Calculated properties

* Rh4GaSi3 [R3]: r2SCAN meta-GGA incompressibility 192 GPa
* SrCa(CO3)2 [Pmc21]: HSE06 hybrid DFT computed minimum vertical gap between the valence and conduction bands 6.85 eV, computed SOC-corrected band gap 6.78 eV
* Sr₇CaMnTi₇O₂₄ [R3m]: r2SCAN+U absolute value of eQV_zz/h at the manganese nucleus 0.825 MHz, highest Mn NQR frequency 0.248 MHz
* CaBi₂SnO₆ [R3]: r2SCAN + spin-orbit coupling spin splitting of the valence band 6 meV, conduction-band spin splitting 340 meV, conduction-band spin-splitting coefficient α 1.1 eV Å